Computed values

We ran PET-OMat-S+D3(BJ) (machine-learned potential) on HfSnS2Se2 in P2/m (remark: without LO-TO splitting) and found that its top optical phonon is 307 cm⁻¹.